Calculations on a random substitutional alloy of Zn₂.₆₆₇Ni₀.₃₃₃V₂O₈ (Cmce) with r2SCAN+U yield a mean Ni–O NN distance of 2.07 Å and a mean Zn–O NN distance of 2.09 Å.

With r2SCAN, we obtain for a random substitutional alloy of Sr₀.₃₇₅Ba₀.₆₂₅Cu₂O₂ (I4₁/amd) a mean Ba–O NN distance of 2.79 Å and a mean Sr–O NN distance of 2.63 Å.

Calculations on a random substitutional alloy of CdTe₀.₉Se₀.₁ (P6₃mc) with r2SCAN+rVV10 yield a mean Cd–Se NN distance of 2.67 Å and a mean Cd–Te NN distance of 2.82 Å.

With r2SCAN, we obtain for a random substitutional alloy of Cu₀.₁₂₅Mg₀.₈₇₅WO₄ (P2/c) a mean Mg–O NN distance of 2.10 Å and a mean Cu–O NN distance of 2.08 Å.

Calculations on a random substitutional alloy of Mo₀.₀₆₂Hf₀.₉₃₈O₂ (P2₁/c) with r2SCAN yield a mean Hf–O NN distance of 2.14 Å and a mean Mo–O NN distance of 2.11 Å.

With r2SCAN, we obtain for a random alloy of Pb0.25Ir0.75O2 (P42/mnm) a mean Pb–O NN distance of 2.16 Å and a mean Ir–O NN distance of 1.99 Å.

With r2SCAN, we obtain for a random substitutional alloy of Ti₀.₂₅Zr₀.₇₅Si (Pnma) a mean Zr–Si NN distance of 2.77 Å and a mean Ti–Si NN distance of 2.72 Å.

Calculations on a random substitutional alloy of Ho₀.₂₅Ta₀.₇₅B₂ (P6/mmm) with r2SCAN yield a mean Ta–B NN distance of 2.48 Å and a mean Ho–B NN distance of 2.52 Å.

With r2SCAN+rVV10, we obtain for a random substitutional alloy of Zn₀.₃₇₈Mg₀.₆₂₂Te (F4̄3m) a mean Mg–Te NN distance of 2.78 Å and a mean Zn–Te NN distance of 2.66 Å.

With r2SCAN, we obtain for a random substitutional alloy of Rh₁.₅In₀.₅O₃ (R3̄c) a mean In–O NN distance of 2.16 Å and a mean Rh–O NN distance of 2.06 Å.

With r2SCAN, we obtain for a random alloy of Co0.75Fe0.25B (Pnma) a mean Co–B NN distance of 2.11 Å and a mean Fe–B NN distance of 2.13 Å.

Calculations on a random alloy of MgSiP0.733As1.267 (I-42d) with r2SCAN yield a mean Mg–P NN distance of 2.56 Å, a mean Mg–As NN distance of 2.61 Å, a mean Si–P NN distance of 2.26 Å and a mean Si–As NN distance of 2.35 Å.

Calculations on a random substitutional alloy of RuGa₀.₅Al₀.₅ (Pm3̄m) with r2SCAN yield a mean Ru–Al NN distance of 2.59 Å and a mean Ru–Ga NN distance of 2.59 Å.

Calculations on a random substitutional alloy of Pt₀.₂₅Ni₀.₇₅Si (Pnma) with r2SCAN yield an average NN distance d(Ni–Ni) of 2.72 Å, a mean Ni–Pt NN distance of 2.75 Å, a mean Ni–Si NN distance of 2.37 Å, an average NN distance d(Pt–Pt) of 2.81 Å and a mean Pt–Si NN distance of 2.47 Å.

With r2SCAN, we obtain for a random substitutional alloy of Zr₀.₅Sc₀.₅Au₃ (Pmmn) a mean Sc–Au NN distance of 2.94 Å and a mean Zr–Au NN distance of 2.95 Å.

With r2SCAN, we obtain for a random alloy of Al3.778In0.222C3 (R-3m) a mean Al–C NN distance of 2.07 Å and a mean In–C NN distance of 2.23 Å.

Calculations on a random substitutional alloy of Mg₀.₅Ni₀.₅PdF₆ (R3̄) with r2SCAN+U yield a mean Ni–F NN distance of 1.99 Å and a mean Mg–F NN distance of 1.99 Å.

Calculations on a random substitutional alloy of Ta₀.₇₆₇Nb₀.₂₃₃C (Fm3̄m) with r2SCAN yield a mean Nb–C NN distance of 2.25 Å and a mean Ta–C NN distance of 2.23 Å.

With r2SCAN+rVV10, we obtain for a random substitutional alloy of SnTe₀.₆₂₅Se₀.₃₇₅ (Pnma) a mean Sn–Se NN distance of 2.78 Å and a mean Sn–Te NN distance of 2.96 Å.

With r2SCAN, we obtain for a random substitutional alloy of Mo₀.₇₅Cr₀.₂₅ (Im3̄m) an average NN distance d(Cr–Cr) of 2.67 Å, a mean Cr–Mo NN distance of 2.69 Å and an average NN distance d(Mo–Mo) of 2.69 Å.

With r2SCAN+rVV10, we obtain for a random substitutional alloy of In₀.₅Bi₁.₅Se₃ (R3̄m) a mean Bi–Se NN distance of 2.96 Å and a mean In–Se NN distance of 2.82 Å.

Calculations on a random alloy of HfZrCuSb3 (P-4m2) with r2SCAN yield a mean Hf–Cu NN distance of 2.98 Å, a mean Hf–Sb NN distance of 2.97 Å, a mean Zr–Cu NN distance of 3.00 Å and a mean Zr–Sb NN distance of 2.98 Å.

Calculations on a random alloy of Hg0.867Ti0.133Se (F-43m) with r2SCAN+rVV10 yield a mean Hg–Se NN distance of 2.67 Å and a mean Ti–Se NN distance of 2.53 Å.

With r2SCAN, we obtain for a random substitutional alloy of Y₀.₅Ta₀.₅B₂ (P6/mmm) a mean Ta–B NN distance of 2.53 Å and a mean Y–B NN distance of 2.58 Å.